trigonal ordered Hf0.5Zr0.5STe [P3m1], neutral Hf monovacancy, calculated in a cell of 24 atoms
functional: optB88-vdW
electronic density of states near the Fermi level (within about 0.4 eV): 0.263 states/eV per atom

Ti2CN [P-1]
functional: DFT (r2SCAN)
electronic density of states near the Fermi level (within about 0.4 eV): 0.298 states/eV per atom

orthorhombic NbTi3Si4 [Pmmm], neutral Si-on-Ti antisite (site 2 of 3), calculated in a cell of 32 atoms
functional: DFT (PBEsol)
electronic density of states near the Fermi level (within about 0.4 eV): 0.569 states/eV per atom

cubic Fe [Fm-3m]
functional: DFT (PBEsol)
remark: doubtful
electronic density of states near the Fermi level (within about 0.4 eV): 1.645 states/eV per atom
unscreened plasma energy averaged over polarisation directions: 8.531 eV
direction-averaged resistivity scaling figure of merit (ρ0λ): 3.066 10⁻¹⁶ Ω m²
expt.: Fe (Im-3m): plasma energy 3.94 eV (from infrared Drude fit, optical)

trigonal Ge2Ti2Te5 [P-3m1]
functional: rev-vdW-DF2
electronic density of states near the Fermi level (within about 0.4 eV): 0.654 states/eV per atom

hexagonal ordered Ta0.25Nb0.75C [P-6m2]
functional: DFT (PBE)
electronic density of states near the Fermi level (within about 0.4 eV): 0.405 states/eV per atom

RuO2 [P42/mnm], neutral O interstitial, 24-atom cell
functional: DFT-LDA
electronic density of states near the Fermi level (within about 0.4 eV): 0.626 states/eV per atom

tetragonal Ti2Cu [I4/mmm], Au-on-Cu substitution, with 11.1% gold
functional: DFT (PBEsol)
electronic density of states near the Fermi level (within about 0.4 eV): 0.765 states/eV per atom

hexagonal SrPtAs(11-20) surface [P6_3/mmc], slab thickness = 10.7 Å
functional: PW91
electronic density of states near the Fermi level (within about 0.4 eV): 0.607 states/eV per atom

C15 NaAu2, Ag-on-Au substitution, 1 out of 16
functional: DFT-LDA
remark: doubtful: the k-mesh, or the interpolation on it, may be too coarse
electronic density of states near the Fermi level (within about 0.4 eV): 0.258 states/eV per atom

cubic MnZn [Pm-3m], neutral Mn monovacancy, calculated in a cell of 32 atoms
functional: DFT (PBEsol)
electronic density of states near the Fermi level (within about 0.4 eV): 0.618 states/eV per atom
spin polarization near EF: -40.22 %
total spin moment per cell: 42.06 μ_B
maximum spin magnetic moment on a single atom: 2.923 μ_B

rhombohedral ordered Sn0.375Si0.5Ge0.125 [R3]
functional: DFT (PBE)
electronic density of states near the Fermi level (within about 0.4 eV): 0.306 states/eV per atom
formation energy referenced to the R3 phases of Sn3Ge5 and Sn3Si5: 11.56 meV atom⁻¹

tetragonal WGe2 [I4/mmm], Mn-on-W substitution, 1 out of 9
functional: DFT (PBEsol)
electronic density of states near the Fermi level (within about 0.4 eV): 0.305 states/eV per atom
spin polarization near EF: 8.07 %
total spin moment per cell: 0.901 μ_B
maximum spin magnetic moment on a single atom: 1.055 μ_B

monoclinic Ta2Se5 [C2/m]
functional: PBE+D3(BJ)
electronic density of states near the Fermi level (within about 0.4 eV): 0.428 states/eV per atom

Ga3Sn [Cm], Cd substituting for Ga (site 1 of 3), 1 in 24
functional: DFT (r2SCAN)
electronic density of states near the Fermi level (within about 0.4 eV): 0.259 states/eV per atom

Fe2CoPdNi4 [Pmmm], neutral Ni-on-Fe antisite, 32-atom cell
functional: DFT (PBEsol)
electronic density of states near the Fermi level (within about 0.4 eV): 0.914 states/eV per atom
spin polarization near EF: -58.23 %
total spin moment per cell: 39.06 μ_B
maximum spin magnetic moment on a single atom: 2.834 μ_B

cubic NaZnH3 [Pm-3m]
functional: DFT (PBEsol)
electronic density of states near the Fermi level (within about 0.4 eV): 0.068 states/eV per atom

trigonal ordered Ta0.5Nb0.5WC2 [P3m1], Bi-on-Nb substitution, 1 out of 4
functional: DFT (PBE)
electronic density of states near the Fermi level (within about 0.4 eV): 0.359 states/eV per atom

alpha-SnO [P4/nmm], neutral Sn vacancy, under +0.5% of biaxial strain in the (001) plane, 32-atom cell
functional: vdW-DF-cx
electronic density of states near the Fermi level (within about 0.4 eV): 0.129 states/eV per atom

orthorhombic PtSi [Pnma], Al-on-Si substitution, with 6.25% aluminum
functional: DFT (PBEsol)
electronic density of states near the Fermi level (within about 0.4 eV): 0.228 states/eV per atom

hexagonal CsScCl3 [P6_3/mmc], neutral Cl monovacancy, calculated in a cell of 30 atoms
functional: TPSS
electronic density of states near the Fermi level (within about 0.4 eV): 0.352 states/eV per atom

cubic Hf4Ni7Ge6 [Im-3m], Pd-on-Ni substitution (6-fold site), with 14.3% palladium
functional: rev-vdW-DF2
electronic density of states near the Fermi level (within about 0.4 eV): 0.728 states/eV per atom

triclinic Sn2Si4CGe5 [P1]
functional: DFT (PBEsol)
electronic density of states near the Fermi level (within about 0.4 eV): 0.138 states/eV per atom

MnFe2O4 [Fd-3m]
functional: DFT (r2SCAN)
electronic density of states near the Fermi level (within about 0.4 eV): 1.005 states/eV per atom
spin polarization near EF: 6.14 %
maximum spin magnetic moment on a single atom: 4.150 μ_B
expt.: ordered moment 4.6 μB (spinel, for Mn, 4.2 K, tetrahedral A-site average, about 81% Mn, rest Fe, neutron diffraction)

Ca2Sc2CP2 [P-6m2], Ge substituting for P, 12.5% Ge
functional: DFT (PBEsol)
electronic density of states near the Fermi level (within about 0.4 eV): 0.355 states/eV per atom

Ag2Cd [P63/mmc]
functional: DFT (PBE)
electronic density of states near the Fermi level (within about 0.4 eV): 0.331 states/eV per atom

TiNbCo4 [F-43m], neutral Ti-on-Nb antisite, 24-atom cell
functional: rev-vdW-DF2
electronic density of states near the Fermi level (within about 0.4 eV): 1.450 states/eV per atom
spin polarization near EF: -1.08 %
total spin moment per cell: 0.669 μ_B
maximum spin magnetic moment on a single atom: 0.046 μ_B

tetragonal LaFeSi [P4/nmm]
functional: DFT (PBE)
electronic density of states near the Fermi level (within about 0.4 eV): 0.856 states/eV per atom

MnFePtNi5 [P4/mmm]
functional: DFT (PBE)
electronic density of states near the Fermi level (within about 0.4 eV): 0.857 states/eV per atom
spin polarization near EF: -23.76 %
maximum spin magnetic moment on a single atom: 3.227 μ_B

monoclinic ordered TiSi0.5Ge0.5 [P2_1/m]
functional: DFT-LDA
electronic density of states near the Fermi level (within about 0.4 eV): 0.453 states/eV per atom

rhombohedral Ni4AuCuSn2 [R-3m], neutral Ni monovacancy (next to 1 Au, 3 Cu, 6 Ni and 4 Sn), calculated in a cell of 32 atoms
functional: DFT-LDA
electronic density of states near the Fermi level (within about 0.4 eV): 0.520 states/eV per atom

monoclinic SiC [C2], neutral Si-on-C antisite (site 3 of 3), calculated in a cell of 30 atoms
functional: DFT (PBEsol)
electronic density of states near the Fermi level (within about 0.4 eV): 0.164 states/eV per atom